First-principles data

| Crystal | Space group | Theory | Remark | Energy of mixing from Sn5Se6 and Ge5Se6 in the C2/m structure [meV/atom] |
|---|---|---|---|---|
| Sn2Ge3Se6 | C2 | r²SCAN+rVV10 | doubtful: it includes the strain energy of another functional's geometry | 0.580 |